Simulation summary

According to PET-MAD-S 1.6 (machine-learned potential), InGaPSb in R3m, no. 160 (under uniaxial strain of +1.6% in the [0001] direction) has a total energy per atom referenced to zero strain of 2.160 meV/atom and a σ (uniaxial, tension positive) of 1.575 GPa. Measurements on MgFe2O4 (Fd-3m) find a density of 4.523 g/cm³ (spinel, X-ray density from JCPDS card) and a = 8.37 Å (spinel). According to PBEsol, MgFe2O4 in Fd-3m (remark: not the ground state) has a density ρ of 4.484 g cm⁻³, an average nearest-neighbour interatomic distance of 1.985 Å, a unit-cell parameter a of 8.399 Å and an average distance from the Fe site to its 6 nearest neighbors of 2.015 Å. At the EAM (force field) level, NiPd₂CoFe₂ in Amm2, no. 38 (under uniaxial strain of -1.5% in the [010] direction) shows a total energy per atom referenced to zero strain of 0.680 meV/atom and a σ (uniaxial, tension positive) of -1.101 GPa. At the PBEsol level, PdFe₂Ru in P4/mmm, no. 123 (at 2 GPa) (remark: doubtful) shows a unit-cell parameter a of 3.004 Å, a c of 5.688 Å, a density ρ of 10.32 g cm⁻³, an average nearest-neighbour interatomic distance of 2.544 Å, a shortest Pd nearest-neighbour distance of 2.583 Å and a longest Pd bond length in the first coordination shell of 3.004 Å. According to PBEsol, Pb₂Pt₂YGd in R3m, no. 160 has a formation enthalpy of -0.8 eV atom⁻¹. According to rSCAN, BiAgEu in P6₃/mmc, no. 194 (biaxially strained by +2% in the (0001) plane) has a calculated Eg of 0.0 eV. Experiment gives unstrained GaN (P63mc) a band gap of 3.39 eV (300 K). According to LDA, wurtzite GaN in P63mc (+3.6% biaxial strain in the (0001) plane, other dimensions held) has a calculated lowest direct bandgap of 1.191 eV. At the PBE level, chalcopyrite ZnGeAs₂ (under uniaxial strain of -1% in the [001] direction) shows a lowest zone-centre optic mode frequency (negative when imaginary) of 65.81 cm-1. According to r2SCAN, NbW₃S₄Se₄ in P3m1, no. 156 (remark: doubtful) has a near-Fermi-level density of states (DOS, window half-width ≈ 0.4 eV) of 0.202 states/eV per atom. According to HSE06, an isolated sheet of GeSe (in-plane εxx = εyy = +3%) has a calculated Eg of 1.8 eV. At the PBE level, NiPd₂PtSi₂ in P-4m2, no. 115 (biaxially strained by +1.5% in the (100) plane) shows a calculated Eg of 0.0 eV. According to PET-MAD-S 1.6 (machine-learned potential), TaNbB₂ in P4/mmm, no. 123 has an atomic volume of 12 Å^3/atom.